Computed values

When Sr2Pd3P3 (Immm) (r2SCAN-relaxed structure, a < b < c) is calculated with r2SCAN + spin-orbit coupling + Boltzmann transport with a constant mean free path (remark: the same calculation in r2SCAN missed its lab check; so anisotropic that a polycrystal's value can lie far from the mean), the apparent charge-carrier density from the modulus of the mean Hall constant at 295 K is 1.23 ×10²² cm⁻³ and the Hall mobility per nm of mean free path at 295 K is 1.79 cm² V⁻¹ s⁻¹.

When an isolated system of one neutral fluorine atom and one neutral lutetium atom (lowest electronic state found, relative to the separated-atom limit) is calculated with scalar-relativistic r2SCAN (remark: not checked against measurements), the pair potential V(r) at r = 0.2 Å is 10046.1 eV, the pair potential V(r) at r = 0.25 Å is 6134.8 eV, the pair potential V(r) at r = 0.3 Å is 3972.5 eV, the pair potential V(r) at r = 0.35 Å is 2642.9 eV, the pair potential V(r) at r = 0.4 Å is 1810.5 eV and the pair potential V(r) at r = 0.45 Å is 1279.5 eV.

We ran ωB97M-V//ωB97X-D3(BJ) on the gas-phase dissociative electron attachment e⁻ + InMe(NEt2) → In(NEt2) + CH3⁻ (remark: not checked against measurements) and found that its 0 K thermochemical limit for the reaction is 0.73 eV.

When a freestanding 1.14 nm (110) film of Cu (copper) (Fm-3m) (number of atomic layers N = 9) is calculated with r2SCAN, the relaxed d_1,2 (top layer = 1) is 1.138 Å, the relaxed d_2,3 (top layer = 1) is 1.315 Å and the relaxed d_3,4 (top layer = 1) is 1.255 Å.

We ran ωB97X-D3(BJ) on the gas-phase proton-transfer reaction MoO2Br2 + H2O2 → MoO2(OOH)Br + HBr and found that its ΔS of reaction at 1 bar and 298 K is -13.3 J/(mol K) and its zero-point energy correction to the reaction enthalpy is -10.0 kJ mol⁻¹.

When CH3CH(CH3)NCHCHO* + O* -> CH3CH(CH3)NCHCO* + OH* on Ni (111) is calculated with harmonic transition-state theory on optB88-vdW//rev-vdW-DF2 (remark: the same calculation in rev-vdW-DF2 missed its lab check on barriers), the log10 of the forward rate constant in s⁻¹ at 200 °C, per site at unit coverages is 1.2, the log10 of the forward rate constant in s⁻¹ at 300 °C, per site at unit coverages is 3.3, the log10 of the forward rate constant in s⁻¹ at 400 °C, per site at unit coverages is 4.8 and the log10(k_rev/s⁻¹) at 300 °C, per site at unit coverages is 2.2.

We ran RPBE on the Σ3 (11-1)/(-1-15)[1-10] ATGB of CsCl-type RuAl (remark: not checked against measurements) and found that its work of separation is 3.76 J/m².

When polar orthorhombic (Pca21) ZrO2 with Gd on 6.25% of the cation sites, Ge on 3.12% of the cation sites and compensating vacancies on 1.56% of the O sites (stress-free, one quasi-random Zr29Gd2GeO63 cell, uniform polarization reversal with oxygen crossing the cation planes, through Pbcm) is calculated with PBEsol (remark: not checked against measurements), the ferroelectric switching energy barrier is 124.3 meV per formula unit, the ΔE(reversed − initial), same dopant site occupancy is 7.4 meV per formula unit and the ½ΔP on switching, c-axis component is 69.7 μC/cm2.

When Y on Si's site in 4H-SiC (P63mc) (on the 2a site with 4 C neighbours at a mean 1.88 Å) is calculated with r2SCAN with HSE06 band edges (remark: such peaks were too low in GaN; this method missed its lab check on levels), the peak photon energy emitted if electron capture by the 0 charge state is radiative is 1.81 eV.

We ran PBEsol + Landauer transport on C at the (21-31) twin boundary in hcp Ru (interstitial, 1.07 solute atoms per nm²) (remark: the same calculation in r2SCAN missed its lab check on pure metals' clean boundaries; may not be converged) and found that its excess specific resistance relative to the clean boundary is -0.041 fΩ m², its area-specific resistance is 0.726 fΩ m², its average reflection probability R is 52.3 % and its ballistic Landauer conductance per unit area is 0.7207 ×10¹⁵ S/m².

When the reaction O-H* + HfCl4 → O-HfCl3* + HCl at a full inhibitor layer of benzotriazole (bound by benzotriazole + OH* → C6H4N3* + H2O; 2.1 per nm²) on amorphous SiO2 with 4.1 OH per nm² (1.45 nm² cell, gas at 10 Pa) is calculated with transition-state theory on optB88-vdW//r2SCAN+rVV10 (remark: not checked against measurements; one patch of a glass that a learned potential made; the slab has a lower form; with estimated vibrations), the common logarithm of the net per-site reaction rate in s⁻¹ at 150 °C, competition from other reactions ignored is 2.9, the common logarithm of the net per-site reaction rate in s⁻¹ at 250 °C, competition from other reactions ignored is 3.1 and the common logarithm of the net per-site reaction rate in s⁻¹ at 350 °C, competition from other reactions ignored is 2.7.

We ran RPBE//PBE0-D3(BJ) on the gas-phase reaction vtms → Si(CH3)2(CHCH2) + CH3 (vtms: vinyltrimethylsilane, SiC5H12) and found that its 298 K enthalpy of reaction is 326.1 kJ mol⁻¹.

When the aqueous cleavage of the Si-H bond of Si(SiH3)(PH2)(OH)-H (a cluster model of silicon with phosphorus) by OH⁻ (3 additional explicit water molecules, 1 M etchant, associative pathway, not the lowest path found) is calculated with r2SCAN-D4/SMD//B3LYP-D4 (remark: this method missed its lab check), the overall free-energy barrier ΔG‡ (25 °C, largest climb from the reactants or any earlier minimum) is 55.3 kJ mol⁻¹.

We ran transition-state theory on HSE06-D3(BJ)//r2SCAN+rVV10 on the reaction [C2H3O2]* + HfCl4 → Cl* + [C2H3O2]HfCl3* at a full inhibitor layer of acetic acid (bound by AcOH + OH* → C2H3O2* + H2O; 4.1 per nm²) on amorphous MoO3 with 4.1 OH per nm² (a model of molybdenum's native oxide) (1.46 nm² cell, gas at 10 Pa) (remark: not checked against measurements; a lower path may exist; a structure isn't fully relaxed; a surface atom is drawn up, over an unknown barrier; from a constrained structure, not a true saddle; in the adsorbed product the ligand only bridges to the surface; one patch of a glass that a learned potential made; other bonds change too; the product can fall back, so it assumes a further step that takes 1 s; the reference layer relaxed to a lower form; with estimated vibrations) and found that its common logarithm of the net per-site reaction rate in s⁻¹ at 150 °C, competition from other reactions ignored is -2.6, its common logarithm of the net per-site reaction rate in s⁻¹ at 250 °C, competition from other reactions ignored is -4.8 and its common logarithm of the net per-site reaction rate in s⁻¹ at 350 °C, competition from other reactions ignored is -6.2.

When NMe3 adsorbed on TiN(111), with a full layer of NH in the places of the next N (coverage 1.08 × 10¹⁴ cm⁻², molecular state) is calculated with vdW-DF2 (remark: not checked against measurements; an idealized termination), the adsorption energy (negative if bound) is -0.43 eV.

We ran r2SCAN with HSE06 band edges on a Ta dopant on a Sc site in ScAl7N8 (Cm) (atomically ordered alloy, growth limit most favourable to defect formation, tantalum and scandium chemical potentials of -0.43 and -1.46 eV, respectively, measured from the elements) (remark: the host itself is unstable; the chemical potentials are unsure; not checked against measurements) and found that its defect formation energy at the valence band maximum (q = +2) is -4.64 eV, its defect formation energy at the valence band maximum (q = +1) is -0.91 eV, its defect formation energy at the valence band maximum (q = 0) is 3.42 eV, its defect formation energy at the valence band maximum (q = -1) is 8.52 eV, its defect formation energy at the valence band maximum (q = -2) is 14.12 eV and its defect formation energy at mid-gap is 0.71 eV.